Calculated properties

Q: What does LDA give for substitutional Bi on the Si site (Bi_{Si}) in Ge3N8Si3 (space group R3, no. 146) (on 1 of 6 sublattice sites) (remark: doubtful: the moment doesn't fit the electron count, so bands are partly filled on this k-mesh)?
A: The net spin moment of the cell is 0.778 μB and the largest spin moment on one atom is 0.093 μB.